Simulation summary

Formula; Symmetry; Theory; Cell volume per atom [Å^3/atom]
ordered In₀.₂₅Ga₀.₇₅Sb₀.₇₅As₀.₂₅; P3m1, No. 156; r2SCAN+rVV10; 28.5